Computed values

monoclinic YAu$_9$Zn$_3$ (C2/m, monoclinic) by HSE06 => calculated band gap 0.00 eV
triclinic Ba$_3$Pb$_2$SbO$_9$ (P$\bar{1}$, triclinic) by r2SCAN => plasma frequency 2.62 eV, rms Fermi velocity 7.18 ×10⁵ m/s, resistivity times mean free path 54.6 ×10⁻¹⁶ Ω m², lowest plasma frequency 2.42 eV, highest plasma frequency 2.99 eV, resistivity times mean free path along best axis 47.6 ×10⁻¹⁶ Ω m²
monoclinic Sr$_3$CaPd$_2$ (C2/m, monoclinic) by r2SCAN+rVV10 => nearest neighbours (Pd–Pd) 2.84 Å, nearest neighbours (Ca–Pd) 2.97 Å, nearest neighbours (Sr–Pd) 3.07 Å
tetragonal Nb$_5$Mn$_3$ (P4/mmm, tetragonal) by r2SCAN => interband ε2 (0.5 eV) 62, interband ε2 (0.75 eV) 32, interband ε2 (1 eV) 29, interband ε2 (1.25 eV) 37, interband ε2 (1.5 eV) 43, interband ε2 (2 eV) 42
monoclinic Sc$_2$Mn$_3$Ni (C2/m, monoclinic) by r2SCAN => largest spin moment within a sphere 3.35 μB
rhombohedral LaLuO$_2$ (R$\bar{3}$m, rhombohedral) by r2SCAN => field gradient Vzz (La) -11.3 ×10²¹ V/m², field gradient's asymmetry (La) 0.00, quadrupole coupling size (La) 56.3 MHz, highest NQR line (La) 12.1 MHz, field gradient Vzz (Lu) 13.6 ×10²¹ V/m², field gradient's asymmetry (Lu) 0.00
CoCr(PO4)2 (P21/m) by r2SCAN+U => calculated band gap 0.89 eV
hexagonal MgPtIn (P$\bar{6}$2m, hexagonal) by r2SCAN => electrons per atom (filled shells, Pt 5d) 9.2, band centre from the Fermi level (filled shells, Pt 5d) -3.29 eV, electrons per atom (filled shells, In 5s) 1.3, band centre from the Fermi level (filled shells, In 5s) -5.95 eV, electrons per atom (filled shells, In 5p) 2.5, band centre from the Fermi level (filled shells, In 5p) -3.43 eV